Task: estimate the HSE06+BSE result for AlGaO3 (P21/m).
Answer: BSE refractive index at 589 nm 1.858

Task: estimate the HSE06+BSE result for InSiO3 (P-31m).
Answer: BSE refractive index at 589 nm 1.951

Task: estimate the HSE06+BSE result for Zn2AcPN4 (I-42m) (under biaxial strain of +2.25% in the (100) plane, other dimensions fixed).
Answer: BSE refractive index at 589 nm 2.596

Task: estimate the HSE06+BSE result for Ba3B2Sn3O12 (P-62m).
Answer: BSE refractive index at 589 nm 1.924

Q: What does HSE06+BSE give for MgZn3O4 (Cmmm) (-1.6% uniaxial strain along [100])?
A: The BSE refractive index at 589 nm is 2.085.

Task: estimate the HSE06+BSE result for ordered Hf0.5Zr0.5O2 (Pmn21) (uniaxially strained by -3% along [100]).
Answer: BSE refractive index at 589 nm 2.427

Task: estimate the HSE06+BSE result for InNa2PS4 (I-42m).
Answer: BSE refractive index at 589 nm 2.741

Q: What does HSE06+BSE give for orthorhombic MgSiN2 (Pna21) (under biaxial strain of +2.25% in the (100) plane, other dimensions fixed)?
A: The BSE refractive index at 589 nm is 2.169.